DFT results

OH-terminated amorphous SiO2 (4.1 OH nm⁻²), reaction O-H* + Hf(OtBu)4 → O-Hf(OtBu)3* + tBuOH (Hf(OtBu)4 = tetrakis(tert-butoxo)hafnium) at a full inhibitor layer of acetic acid (bound by AcOH + OH* → C2H3O2* + H2O; 3.4 per nm²), 1.45 nm² cell, gas at 10 Pa by transition-state theory on rev-vdW-DF2//r²SCAN+rVV10 (remark: not checked against measurements; an unconfirmed saddle; one patch of a glass that a learned potential made; the separated products may be too high; the slab has a lower form; with estimated vibrations) → log₁₀ of the net reaction rate per surface site (s⁻¹) at 150 °C, side reactions ignored -5.2, log₁₀ of the net reaction rate per surface site (s⁻¹) at 250 °C, side reactions ignored -5.3, log₁₀ of the net reaction rate per surface site (s⁻¹) at 350 °C, side reactions ignored -5.3
monoclinic ZrO2 (space group P21/c), sulfur substitutional on oxygen, on the O site with 3 Zr neighbours at a mean 2.09 Å, net spin 1 μB at charge +3 and 0 μB at charge +2, in a metastable form at charge +2 by HISS (remark: it has rearranged away from the named sites; one charge is never the lowest (negative U); such values missed their lab check) → Franck–Condon relaxation energy in charge state +3 after a vertical transition from charge state +2 1.11 eV, dimensionless Huang–Rhys coupling constant S for the defect relaxing in charge state +3 from its charge +2 geometry 27, effective phonon energy at charge +3, +3/+2 configuration coordinate 36 meV, Franck–Condon relaxation energy in charge state +2 after a vertical transition from charge state +3 1.20 eV, dimensionless Huang–Rhys coupling constant S for the defect relaxing in charge state +2 from its charge +3 geometry 28, effective phonon energy at charge +2, +3/+2 configuration coordinate 37 meV
hydroxylated monoclinic HfO2(-111) surface (2.3 terminal OH/nm², 2.3 bridging OH/nm²), Si atom (bonded to 3 H and Si) of intact adsorbed Si2H6, coverage 0.76 per nm² by HSE06 ΔSCF on r²SCAN+rVV10 geometries (remark: its lab check passed, but had no case like this) → BE(Si 2p3/2) relative to E_vac of the surface prior to adsorption (single-line experimental calibration) 104.78 eV
hydrogen-terminated Si(001)-2×1 surface with SB steps in the rebonded configuration, reaction Si2H6(g) + H* → Si2H5* + H2(g) (exchange with a surface group; the molecule's Si atom gives one of its own H atoms to the leaving group, and takes the surface's) at a surface Si atom that is rebonded to a step, 4.73 nm² cell by rev-vdW-DF2//r²SCAN+rVV10 (remark: not checked against measurements) → adsorption energy before reaction (negative if bound) -0.39 eV, overall reaction energy, from separated reactants to separated products -0.36 eV, energy change from separated reactants to products still adsorbed on the surface -0.42 eV, energy required to desorb the gaseous product 0.06 eV
vapor-phase elimination of atomic F from BrF5 to give BrF4 by ωB97M-V//ωB97X-D3(BJ) (remark: not checked against measurements) → BDE at 0 K 2.40 eV
amorphous InGaZnO4 of low density (5.24 g/cm³), In atom (bonded to 5 O at 2.07 to 2.18 Å), defect-free, quenched sample 6 by r²SCAN with semicore states (remark: such values missed their lab check, which had only other elements; a learned potential made the glass) → nuclear quadrupole interaction constant C_Q(¹¹⁵In) 303 MHz
reaction Cu(dmap)* + H* → Cu* + Hdmap* on Cu(111), Hdmap: 1-dimethylamino-2-propanol, dmap: 1-dimethylamino-2-propoxide by r²SCAN+rVV10//rev-vdW-DF2 (remark: the same calculation in rev-vdW-DF2 missed its lab check; the saddle is only one stage's, and another may be higher; DFT didn't follow the whole path) → energy barrier measured from the isolated adsorbed reactants 1.13 eV
zinc-blende AlP (space group F-43m), carbon substitutional on aluminum, in the growth that favours it most, with chemical potentials relative to the elements of 0 eV for C and -1.49 eV for Al by r²SCAN with HSE06 band edges (remark: not checked against measurements) → E_f(q = +1, E_F = E_VBM) 2.41 eV, E_f(q = -1, E_F = E_VBM) 6.25 eV, E_f(q = -2, E_F = E_VBM) 8.99 eV, defect formation energy at mid-gap 3.55 eV
gas-phase EI fragmentation SbH2F + e⁻ → [SbHF]⁺ + H + 2e⁻ by ωB97M-V//ωB97X-D3(BJ) (remark: not checked against measurements) → thermochemical threshold at 0 K 11.38 eV
O vacancy near the interface of amorphous SiO2 on one-layer MoS2, 2.5 Å into the amorphous SiO2 from interface 1, total charge 0, reaction: Si-Si + H2 → Si-H + H-Si by RPBE + transition-state theory with a kT/h prefactor (remark: one path at one site in one model; not checked against measurements) → log10 of the ZPE-corrected forward rate constant in s⁻¹ at 125 °C -14.6, log10 of the ZPE-corrected forward rate constant in s⁻¹ at 400 °C -3.2, log10 of the reverse-reaction rate per second with zero-point vibrational energy correction, 125 °C -28.2, log10 of the reverse-reaction rate per second with zero-point vibrational energy correction, 400 °C -11.2
gas-phase reaction HCl + cyclo[NHSiH2NHSiH2] → NH2SiH2NHSiH2Cl, second reactant: a molecular model of a silazane ring of two Si; surface modeled: silicon nitride by ωB97X-D3(BJ) → r(H···Cl) in the product (cleaved bond) 3.06 Å, MBO(H···Cl) for the cleaved bond in the product 0.00, newly formed H–N bond distance in the product 1.01 Å, H-N Mayer BO (bond formed, product) 0.95, newly formed Si–Cl bond distance in the product 2.07 Å, Si-Cl Mayer BO (bond formed, product) 1.09
amorphous In-Ga-Zn oxide (In:Ga:Zn = 5:1:3), Zn atom (bonded to 4 O; 2.38 Å from the defect) at interstitial H (charge -1; as H on metal; nearest metals In at 2.0 Å, In at 2.0 Å, Zn at 2.4 Å, Zn at 2.8 Å and In at 3.6 Å) by r²SCAN (remark: such values missed their lab check; a learned potential made the glass; usually not the lowest form at this charge) → C_Q (e²qQ/h) of ⁶⁷Zn 16.2 MHz, asymmetry parameter of the nuclear quadrupole interaction 0.58
wurtzite AlN with In on 33.3% of the cation sites, (0001) film at 0% biaxial strain, one quasi-random Al32In16N48 cell, lowest unconstrained path found for polarization reversal in 48 formula units by HSE06 on r²SCAN+rVV10 geometries (remark: not checked against measurements) → transition-state energy for polarization switching, relative to the initial polar state 87.7 meV per formula unit
the gas-phase dissociation nBuNH2 → nBu + NH2, parent molecule: butylamine by r²SCAN-D4//ωB97X-D3(BJ) (remark: not checked against measurements) → BDE at 0 K 3.25 eV
AlN, germanium substitutional on aluminum, charge -1, atom: N with 3 Al at 1.86 to 1.88 Å and 1 Ge at 2.02 Å, 2.0 Å from the defect by r²SCAN → N Bader charge q (ground state) -2.20 e, Bader charge difference Δq of N (defective minus pristine crystal) 0.21 e
Ca2Pd2Ge (space group Fdd2), r2SCAN structure, axes c < a < b by r²SCAN + SOC → average Fermi velocity 3.84 ×10⁵ m/s